Compound, Space group, Method, Saturation magnetization [T]
Cr₂FeSeS₃, "Imm2, No. 44", DFT-r2SCAN, 0.18